Computed values

According to rev-vdW-DF2, SbAs<sub>5</sub>S<sub>3</sub>Se<sub>6</sub> (Cm) has a median photon energy hν for optical transitions of 2.150 eV and a ΔH<sub>mix</sub> relative to Sb<sub>2</sub>SSe<sub>2</sub> (R-3m) and As<sub>2</sub>SSe<sub>2</sub> (R-3m) of 5.637 meV per atom.
According to TASK, As substituting for Ta in KTaO3 (Pm-3m) (25% As) has a median photon energy hν for optical transitions of 8.744 eV.
According to DFT-PBEsol, YScNb<sub>2</sub>O<sub>8</sub> (I-4) has a median photon energy hν for optical transitions of 7.437 eV and a ΔH<sub>mix</sub> relative to YNbO<sub>4</sub> (I41/a) and ScNbO<sub>4</sub> (I41/a) of 12.37 meV per atom.
At the SCAN0 level, Mg<sub>4</sub>ZnSTeSe<sub>3</sub> (P1) shows a median photon energy hν for optical transitions of 7.775 eV.
At the MS-B86bl level, Si<sub>4</sub>PN<sub>3</sub> (C2/m) shows a median photon energy hν for optical transitions of 5.212 eV.
At the DFT-r2SCAN level, Cu2AlInS4 (C2) shows a median photon energy hν for optical transitions of 5.744 eV.
According to DFT-HSE06, In<sub>2</sub>S<sub>3</sub> (Cc) has a median photon energy hν for optical transitions of 6.857 eV.
According to HSEsol, InGaTe3 (Cmc21) has a median photon energy hν for optical transitions of 3.838 eV.
According to r²SCAN+D3(BJ), MoSSe (Pnnm) has a median photon energy hν for optical transitions of 3.931 eV.
At the r²SCAN-L level, NaTePO<sub>5</sub> (P-1) shows a median photon energy hν for optical transitions of 8.471 eV.
According to DFT-r2SCAN, KNa<sub>3</sub>H<sub>4</sub>S<sub>4</sub> (P1) has a median photon energy hν for optical transitions of 8.288 eV.
At the DFT-PBEsol level, InAg<sub>3</sub>Ga<sub>4</sub>S<sub>8</sub> (P4/m) shows a median photon energy hν for optical transitions of 4.117 eV.
According to LC-ωPBE, BeZn<sub>4</sub>Te<sub>5</sub> (Cm) has a median photon energy hν for optical transitions of 10.21 eV.
According to HSEsol, Os<sub>4</sub>Si<sub>3</sub>Ge (R3) has a median photon energy hν for optical transitions of 4.147 eV.
At the HSE06+D3 level, AgGaP<sub>2</sub>SeS<sub>5</sub> (P1) shows a median photon energy hν for optical transitions of 6.789 eV and a ΔH<sub>mix</sub> relative to AgGaP<sub>2</sub>S<sub>6</sub> (C2) and AgGaP<sub>2</sub>Se<sub>6</sub> (C2) of 1.171 meV per atom.
According to mBJ, S substituting for O (2-fold site) in In6TeO12 (R-3) (4.17% S) has a median photon energy hν for optical transitions of 10.04 eV.
At the DFT-HSE06 level, YGa<sub>2</sub>AlN<sub>4</sub> (Pmm2) shows a median photon energy hν for optical transitions of 8.141 eV.
According to DFT-HSE06, Y<sub>2</sub>Ga<sub>4</sub>ScAlN<sub>8</sub> (Amm2) has a median photon energy hν for optical transitions of 7.650 eV and a ΔH<sub>mix</sub> relative to YGa<sub>2</sub>AlN<sub>4</sub> (Pmm2) and YGa<sub>2</sub>ScN<sub>4</sub> (Pmm2) of 6.260 meV per atom.
At the r²SCAN+D4 level, Sb4SeTe5 (P2/m) shows a median photon energy hν for optical transitions of 1.831 eV.
At the evGW@r²SCAN level, Ga2Al3InN6 (P1) shows a median photon energy hν for optical transitions of 9.666 eV.
According to DFT-HSE06, WTeO<sub>6</sub> (R-3) has a median photon energy hν for optical transitions of 6.866 eV.
According to DFT-HSE06, Cd<sub>2</sub>Ge<sub>2</sub>As<sub>3</sub>P (C2) has a median photon energy hν for optical transitions of 3.912 eV.
According to DFT-HSE06, BaAl2B2O7 (R32) has a median photon energy hν for optical transitions of 13.88 eV.
According to r²SCAN-L, MgAg<sub>2</sub>SnSe<sub>4</sub> (C2) has a median photon energy hν for optical transitions of 4.311 eV.